Computed values

band alignment in G0W0 (on r2SCAN's bands) run on (001)-oriented NbO2Br surface (space group P21/m) finished: G₀W₀ ionization energy (IE) of the lowest-energy facet = 8.58 eV, electron affinity from one-shot GW = 5.10 eV